First-principles data

intermetallic Y2ScGa2 (P4/mbm, #127) / r²SCAN / number of 4d electrons per yttrium atom in filled states: 2.0 / yttrium 4d band centre (filled states only, Fermi level at zero): -1.31 eV / number of 3d electrons per scandium atom in filled states: 1.5 / scandium 3d band centre (filled states only, Fermi level at zero): -0.90 eV / number of 4s electrons per gallium atom in filled states: 1.2 / gallium 4s band centre (filled states only, Fermi level at zero): -6.05 eV
discandium carbide (P-3m1, #164) / r²SCAN (remark: metallic, and in good metals electrons carry most of the heat) / bulk modulus divided by modulus of rigidity: 2.38 / vl: 6.40 km/s / transverse acoustic velocity: 3.32 km/s / average acoustic velocity: 3.72 km/s / Debye temperature: 422 K / amorphous limit of the lattice thermal conductivity: 1.1 W/(m K)